With r2SCAN on HSE06 geometries, we obtain for interstitial Si in 3C-SiC (space group F-43m) (3C polytype, charge +1, spin 1/2, about Cs symmetry, nucleus: C with 4 Si at 1.85 to 1.90 Å, 4.25 Å from the atom with the most spin, mean of 2 alike) (remark: this charge is never the stable one; the state is in doubt) a spin density integrated over the atom's Voronoi cell of 0.022 electrons.

With PBEsol on HSE06 geometries, we obtain for a gold interstitial defect (Auᵢ) in c-silicon (charge 0, spin 1/2, about Td symmetry, nucleus: Si with 4 Si at 2.35 to 2.36 Å, 9.74 Å from the atom with the most spin, mean of 12 alike) (remark: this charge is never the stable one; probably depends on the cell's size) a spin density integrated over the atom's Voronoi cell of 0.005 electrons.